Within r²SCAN+rVV10, the band of the symmetric Si-Cl stretch of Cl bonded to Si (mixed with the Ge-Si stretch of Si bonded to three Cl and Ge; skeletal bend at Si bonded to three Cl and Ge; one mode per cell) at the reacting site after the step SiCl2(g) + Cl* → SiCl3* (at a surface Ge atom next to Si) on Si(001)-2x1 with a chemisorbed Cl layer (2.4 nm² supercell) (remark: not checked against measurements; this method's intensities are noisy on Si and Ge, and weak ones by twofold or more; the product may have lower forms) is found to have an IR intensity per cell with the field normal to the surface of 19 km/mol. Within PBEsol, the band of the Si-O stretch of O bonded to Hf and Si (mixed with the motion of the slab's own bonds; Hf-O stretch of O bonded to Hf and Si; one mode per cell) at the reacting site after the step O-H* + HfCl4 → O-HfCl3* + HCl on amorphous SiO2 slab bearing 4.1 OH per square nanometer of surface (1.5 nm² supercell) (remark: not checked against measurements; one small patch, and a learned potential made the glass; the product may have lower forms) is found to have an IR intensity per cell with the field normal to the surface of 290 km/mol. The band of the O-H stretch of OH bonded to two Al (the higher in wavenumber of 2 such; 3 modes per cell) at the reacting site before the step O-H* + SiMe2(NMe2)2 → O-SiMe2(NMe2)* + HNMe2 on hydroxylated α-Al2O3(0001), with 15.3 bridging OH per nm² (1.4 nm² cell) was studied in rev-vdW-DF2 (remark: not checked against measurements), where its IR intensity per cell with the field normal to the surface equals 30 km/mol. Within PBEsol, the band of the O-H stretch of hydrogen-bonded OH bonded to two Hf (the lower in wavenumber of 2 such; one mode per cell) at the reacting site after the step O-H* + SiMe3(NMe2) → O-SiMe3* + HNMe2 on hydroxylated monoclinic HfO2(001), with 7.6 bridging OH per nm² (1.1 nm² cell) (remark: not checked against measurements; the product may have lower forms) is found to have an IR intensity per cell with the field normal to the surface of 5.5 km/mol. Within PBEsol, the band of the antisymmetric C-H stretch of CH3 bonded to Si (4 modes per cell) at the reacting site after the step N-H* + SiMe3Cl → N-SiMe2Cl* + CH4 on β-phase Si3N4 (0001) surface with areal densities of 6.0 NH2/nm² and 6.0 NH/nm² (1.5 nm² supercell) (remark: not checked against measurements; the product may have lower forms; rough, from few k-points) is found to have an in-plane infrared intensity Ix + Iy per cell of 13 km/mol. Within r²SCAN+rVV10, the band of the Ge-H stretch of GeH bonded to three Ge (4 modes per cell) at the reacting site after the step Ge-H* + Hf(NEtMe)4 → Ge-Hf(NEtMe)3* + HNEtMe on H/Ge(100)-(2×1) at 1 ML coverage (one H on each dimerized Ge) (1.3 nm² supercell) (remark: not checked against measurements; this method's intensities are noisy on Si and Ge, and weak ones by twofold or more; the product may have lower forms) is found to have an IR intensity per cell with the field normal to the surface of 91 km/mol. The band of the antisymmetric C-H stretch of CH3 bonded to N (the lower in wavenumber of 2 such; one mode per cell) at the reacting site after the step N-H* + Hf(NEtMe)4 → N-Hf(NEtMe)3* + HNEtMe on AlN(10-10) with 1 ML NH2 atop surface Al and 1 ML H atop surface N (one per site) (0.9 nm² supercell) was studied in PBEsol (remark: not checked against measurements; the product may have lower forms), where its IR intensity per cell with the field normal to the surface equals 9.3 km/mol.